First-principles data

Calculations on half-Heusler PbPdZr with r²SCAN, for one domain at 0 K yield an absolute c-axis piezoelectric strain coefficient d_33 of 0.0 pC/N.
With r²SCAN, for one domain at 0 K, we obtain for MnNa2O8Sn3 in R3m, #160 an absolute c-axis piezoelectric strain coefficient d_33 of 6.8 pC/N.
With r²SCAN, for one domain at 0 K, we obtain for wurtzite LiBr in P63mc an absolute c-axis piezoelectric strain coefficient d_33 of 16.3 pC/N.
Calculations on AcN (actinium nitride) in P63mc, #186 with r²SCAN+rVV10, for one domain at 0 K yield an absolute c-axis piezoelectric strain coefficient d_33 of 67.1 pC/N.